Simulation summary

[rev-vdW-DF2] reaction Al(acac)Cl2* → Al(acac)Cl* + Cl* on Al-terminated θ-CuAl2(001), acac: acetylacetonate (remark: this method missed its lab check): energy of the transition state relative to the gas-phase reactant = -1.77 eV
[optB88-vdW on rev-vdW-DF2 geometries] bare (111)-oriented gold surface, ordered monolayer of the alkyne C10H18 (R-C≡CH → RCC* + ½ H2, R = octyl), 3.92 molecules/nm², 2 per cell (remark: this kind of calculation missed its lab check; such changes were mostly too negative; noisy by about 0.05 eV; without the herringbone reconstruction): change in work function on coating = -1.87 eV
[r2SCAN on r2SCAN+rVV10 geometries] bare (0001)-oriented cobalt surface, surface Co atom (bonded to 9 Co, and to Pt of the adsorbate; 0.1 Å below the adsorbate-free surface's top heavy atom) beside reacted Pt(MeCp)Me3 (split into C7H10Pt (on Co) and 2 × CH3 (on Co)), at a coverage of 1.19/nm² (remark: other products may be lower): Bader charge of Co (ground state) = 0.04 e, Bader charge of Co (with the core hole, counting its charge) = -0.09 e, local spin moment of Co (ground state) = 1.86 μB, local spin moment of Co (with the core hole) = 0.48 μB
[B2GP-PLYP-D3(BJ)//ωB97X-D3(BJ)] the gas-phase dissociative electron attachment e⁻ + RuHCl → RuH + Cl⁻ (remark: not checked against measurements; a ground state's spin is unsure): thermochemical threshold energy at 0 K = -0.07 eV
[transition-state theory on rev-vdW-DF2//r2SCAN+rVV10] clean TiN(100), reaction Ru(EtCp)(dmpd) → Ru(EtCp)* + dmpd* (Ru(EtCp)(dmpd) = (2,4-dimethylpentadienyl)(ethylcyclopentadienyl)ruthenium), at a gas pressure of 10 Pa, in a 1.16 nm² simulation cell (remark: this method missed its lab check on sticking probabilities; a higher saddle may lie on the way; crowded by its periodic images): Arrhenius activation energy of the reaction from the adsorbed state (250 °C) = 1.29 eV, log10 of the rate constant of the reaction from the adsorbed state in s⁻¹ (250 °C) = 0.1, log10 of the reverse rate constant in s⁻¹ (250 °C) = 1.4, log10 of the forward rate per site in s⁻¹, ignoring the reverse reaction (250 °C) = -5.3
[rev-vdW-DF2] CH3CHO on the (110) surface of molybdenum: zero-point energy change on adsorption = 0.01 eV, net Bader charge on the adsorbate = -0.97 e, work function change on adsorption (one adsorbate per 1.12 nm²) = -0.33 eV, highest harmonic wavenumber of the adsorbate = 3023 cm-1
[PBEsol] Sn-doped monoclinic ZrO2 (P21/c) with 37.5% of cation sites substituted, zero stress, one Zr20Sn12O64 special quasirandom structure (SQS) (remark: not checked against measurements; the monoclinic phase is strongly distorted): shortest edge of the pseudocubic cell = 5.068 Å, middle edge of the pseudocubic cell = 5.150 Å, longest edge of the pseudocubic cell = 5.450 Å
[PBE0-D3(BJ)//ωB97X-D3(BJ)] gas-phase dissociative ionization e⁻ + InMe2(NMe3) → InMe(NMe3) + CH3⁺ + 2 e⁻ (remark: not checked against measurements): thermochemical threshold energy at 0 K = 11.28 eV